DFT results

Task: estimate the r²SCAN result for Y4Sn2Sb (I-42d).
Answer: DOS at E$_{F}$ 0.60 per eV per atom

Q: What does r²SCAN give for intermetallic SrCaMg$_{4}$Pt$_{2}$ (Amm2, No. 38)?
A: The DOS at E$_{F}$ is 0.56 per eV per atom.

Q: What does r²SCAN give for intermetallic Zr$_{5}$Al (Cm, No. 8)?
A: The DOS at E$_{F}$ is 0.83 per eV per atom.

Task: estimate the r²SCAN result for NiRh5Zn2B2 (P4/mbm).
Answer: DOS at E$_{F}$ 0.36 per eV per atom

Task: estimate the r²SCAN result for CuAl$_{2}$CrTi$_{2}$S$_{8}$ (Cm, No. 8).
Answer: DOS at E$_{F}$ 0.059 per eV per atom

Q: What does r²SCAN give for the lanthanum scandium rhodium germanide La$_{2}$ScRh$_{3}$Ge$_{4}$ (P$\bar{4}$m2, No. 115)?
A: The DOS at E$_{F}$ is 0.55 per eV per atom.

Task: estimate the r²SCAN result for intermetallic TiRh$_{2}$Al$_{8}$ (Immm, No. 71).
Answer: DOS at E$_{F}$ 0.28 per eV per atom

Q: What does r2SCAN+rVV10 give for the calcium lanthanum selenide CaLa$_{3}$Se$_{4}$ (Pm$\bar{3}$m, No. 221)?
A: The DOS at E$_{F}$ is 0.47 per eV per atom.

Task: estimate the r²SCAN result for the chromium cobalt phosphide CrCoP (P$\bar{6}$2m, No. 189).
Answer: DOS at E$_{F}$ 0.68 per eV per atom

Q: What does r²SCAN give for TiVAl2 (P4/mmm)?
A: The DOS at E$_{F}$ is 0.49 per eV per atom.

Task: estimate the r²SCAN result for intermetallic Y$_{2}$Ir$_{3}$PdGa$_{4}$ (P$\bar{4}$m2, No. 115).
Answer: DOS at E$_{F}$ 0.46 per eV per atom

Task: estimate the r²SCAN result for intermetallic MgIn$_{12}$Sn$_{6}$ (R$\bar{3}$, No. 148).
Answer: DOS at E$_{F}$ 0.46 per eV per atom

Q: What does r²SCAN give for the iron cobalt germanide Fe$_{8}$Co$_{2}$Ge (C2/m, No. 12)?
A: The DOS at E$_{F}$ is 0.49 per eV per atom.

Task: estimate the r²SCAN result for intermetallic SrMgPd$_{2}$Ga$_{2}$ (P$\bar{3}$m1, No. 164).
Answer: DOS at E$_{F}$ 0.47 per eV per atom

Q: What does r²SCAN give for the plutonium tungsten nitride PuWN$_{3}$ (R3c, No. 161)?
A: The DOS at E$_{F}$ is 0.045 per eV per atom.

Task: estimate the r²SCAN result for the strontium iridium germanide Sr$_{2}$Ir$_{3}$Ge (R$\bar{3}$m, No. 166).
Answer: DOS at E$_{F}$ 0.53 per eV per atom

Task: estimate the r²SCAN result for intermetallic MnRh$_{7}$ (Fm$\bar{3}$m, No. 225).
Answer: DOS at E$_{F}$ 1.06 per eV per atom

Q: What does r²SCAN give for intermetallic Mg$_{2}$NiCu (P4/mmm, No. 123)?
A: The DOS at E$_{F}$ is 0.37 per eV per atom.

Task: estimate the r²SCAN result for intermetallic Ta$_{2}$Mn$_{3}$Al (P6$_{3}$/mmc, No. 194).
Answer: DOS at E$_{F}$ 0.49 per eV per atom

Task: estimate the r²SCAN result for intermetallic SrCa$_{2}$Cu$_{6}$ (P6/mmm, No. 191).
Answer: DOS at E$_{F}$ 0.39 per eV per atom

Q: What does r²SCAN give for intermetallic CaZnIn$_{2}$ (Cmcm, No. 63)?
A: The DOS at E$_{F}$ is 0.32 per eV per atom.

Task: estimate the r²SCAN result for intermetallic Ag$_{7}$Ga (Fm$\bar{3}$m, No. 225).
Answer: DOS at E$_{F}$ 0.24 per eV per atom

Task: estimate the r²SCAN result for intermetallic PdIn$_{6}$ (P4/mmm, No. 123).
Answer: DOS at E$_{F}$ 0.44 per eV per atom

Task: estimate the r²SCAN result for HoNiSi2 (Cmcm).
Answer: DOS at E$_{F}$ 0.33 per eV per atom